We ran rev-vdW-DF2//r2SCAN+rVV10 on the reaction O-ZnEt* + H2O → O-Zn(OH)* + C2H6 (co-reactant's ligand exchange; following O-H* + ZnEt2 → O-ZnEt* + C2H6; the grafted Zn is bonded to one O and two OH of the surface) on hydroxylated β-Ga2O3(010) with a terminal-OH coverage of 5.8 per nm² and a bridging-OH coverage of 5.8 per nm² (1.37 nm² cell) (remark: not checked against measurements) and found that its adsorption energy before reaction (negative if bound) is -0.74 eV, its reaction energy (from the separated reactants to the separated products) is -0.99 eV, its reaction energy (from the separated reactants to the separated products, at the best site found) is -1.10 eV, its reaction energy (from the separated reactants to the adsorbed products, before desorption) is -1.14 eV and its desorption energy of the gaseous product is 0.15 eV.
We ran HSE06-D3(BJ)//r2SCAN+rVV10 with a ωB97M-V cluster correction on the etch step (*O)2SiF2 + HCOOH(g) → (*O)SiF2(OCHO) + *OH (HCOOH breaking the Si-O back bond; once the site has reacted with 1 HF) on hydroxylated (101) face of α-cristobalite (SiO2) bearing 4.9 Q³ silanols per nm² (1.63 nm² cell) (remark: not checked against measurements) and found that its adsorption energy before reaction (negative if bound) is -0.64 eV and its reaction energy (from the separated reactants to the product) is 0.09 eV.
We ran ωB97M-V//r2SCAN+rVV10 on the reaction CCTBA → CO* + C11H10Co2O5* (dissociative adsorption) on bare α-Al2O3(0001) (1.37 nm² cell) (remark: not checked against measurements; a more strongly bound state lies off this path; its electronic state is in doubt) and found that its adsorption energy before reaction (negative if bound) is -1.52 eV.
When the etch step (*Si)2Si(OH)2 + H2O(g) → (*Si)Si(OH)3 + *SiH (H2O breaking the Si-Si back bond; once the site has reacted with 1 H2O) on Si(100)-(2×1), with one H on each dimer atom (1.18 nm² cell) is calculated with RPBE//r2SCAN+rVV10 (remark: not checked against measurements), the adsorption energy before reaction (negative if bound) is -0.19 eV and the reaction energy (from the separated reactants to the product) is -0.30 eV.
We ran rev-vdW-DF2//r2SCAN+rVV10 on the reaction In(CH3)3(g) → In(CH3)2* + CH3* (dissociative adsorption) at two atoms of one trimer (bare As and bare As) on (111)B-oriented GaAs with a clean 2×2 surface (1.66 nm² cell) (remark: not checked against measurements) and found that its adsorption energy before reaction (negative if bound) is -0.50 eV and its reaction energy (from the separated reactants to the product, at the best site found) is -0.98 eV.
When the reaction Ge-H* + AlMe2(OiPr) → Ge-AlMe(OiPr)* + CH4 (ligand exchange on a hydrogen-ended surface) on Ge(100)-(2×1), with one H on each dimer atom (1.28 nm² cell) is calculated with ωB97M-V//r2SCAN+rVV10 (remark: not checked against measurements), the adsorption energy before reaction (negative if bound) is -0.68 eV, the reaction energy (from the separated reactants to the separated products) is -0.99 eV, the reaction energy (from the separated reactants to the adsorbed products, before desorption) is -1.25 eV and the desorption energy of the gaseous product is 0.26 eV.
We ran r2SCAN+rVV10 on the ligand transfer O* + Hhfac → O-H* + hfac*, which hands hfac to a top Mo atom (originally bonded to 6 O) on α-MoO3 (010), clean surface (1.29 nm² cell) (remark: not checked against measurements; the slab may be too thin) and found that its adsorption energy before reaction (negative if bound) is -0.42 eV.
When the etch step (*Ge)2(*GeCl)SiCl + HCl(g) → (*Ge)2SiCl2 + *GeHCl (HCl breaking the Si-Ge dimer bond) on (2×1)-reconstructed Si0.5Ge0.5(100) surface with each dimer atom terminated by one chlorine atom (at the Si that starts bonded to Cl at 2.04, Ge at 2.38, Ge at 2.39 and Ge at 2.46 Å, whose 2.46 Å bond breaks, 1.22 nm² cell) is calculated with HSE06-D3(BJ)//r2SCAN+rVV10 with a ωB97M-V cluster correction (remark: not checked against measurements; one random arrangement of the alloy), the adsorption energy before reaction (negative if bound) is -0.16 eV and the reaction energy (from the separated reactants to the product) is -0.17 eV.
We ran ωB97M-V//r2SCAN+rVV10 on the reaction B(CH3)3(g) → B(CH3)2* + CH3* (dissociative adsorption; B(CH3)2 goes to the C atom and CH3 to the Si atom) at two bonded surface atoms (bare Si and bare C) on 4H-SiC(11-20) with all other sites capped by H (1.07 nm² cell) (remark: not checked against measurements) and found that its adsorption energy before reaction (negative if bound) is -0.57 eV and its reaction energy (from the separated reactants to the product) is -2.31 eV.
We ran RPBE//r2SCAN+rVV10 on the reaction SiHCl3(g) → SiHCl2* + Cl* (dissociative adsorption) at the two atoms of one dimer (bare Si and bare Si) on hydrogen-covered Si(001)-(2×1) surface, apart from the reaction site, with one antimony atom directly underneath that site (2.36 nm² cell) (remark: not checked against measurements) and found that its adsorption energy before reaction (negative if bound) is 0.26 eV and its reaction energy (from the separated reactants to the product) is -0.70 eV.
When the reaction GaCH3(g) + H* → GaH(CH3)* (insertion in a surface bond) at a surface Ga atom on H/GaN(0001) (H on three top atoms in four, 1.05 nm² cell) is calculated with RPBE//r2SCAN+rVV10 (remark: not checked against measurements), the adsorption energy before reaction (negative if bound) is -1.56 eV.
When the ligand transfer Cl* + Sn(acac)2 → acac* + SnCl(acac), which hands acac to a top Hf atom (originally bonded to 4 O and 3 Cl) on Cl-terminated (-111) surface of monoclinic HfO2 with 9.2 Cl atoms per nm² (1.31 nm² cell) is calculated with ωB97M-V//r2SCAN+rVV10 (remark: not checked against measurements; includes the strain of a crowded layer), the adsorption energy before reaction (negative if bound) is -0.81 eV.
We ran RPBE//r2SCAN+rVV10 on the etch step (*N)2(*NH)TiF + H2O(g) → (*N)2TiF(OH)···*NH2 (H2O adding across the Ti-N back bond (to *NH); Ti in place of the reacting Si atom) on β-Si3N4(0001) with NH2 and NH coverages of 6.0 and 6.0 nm⁻² (1.50 nm² cell) (remark: not checked against measurements) and found that its adsorption energy before reaction (negative if bound) is -0.26 eV and its reaction energy (from the separated reactants to the product) is 0.27 eV.
When the reaction Si2H6(g) → SiH3* + SiH3* (dissociative adsorption; SiH3 goes to the As atom and SiH3 to the Si atom) at the two atoms of one dimer (bare Si and bare As) on otherwise H-covered Si(001)-2×1 (2.36 nm² cell) is calculated with HSE06-D3(BJ)//r2SCAN+rVV10 (remark: not checked against measurements), the adsorption energy before reaction (negative if bound) is -0.55 eV.
When the etch step CF4(g) → CF3 (on 1 Ir) + F (on 1 Ir) (CF4 breaking its C-F bond) on adsorbate-free Ir(111) (1.02 nm² cell) is calculated with rev-vdW-DF2//r2SCAN+rVV10 (remark: not checked against measurements), the adsorption energy before reaction (negative if bound) is -0.14 eV and the reaction energy (from the separated reactants to the product) is -0.08 eV.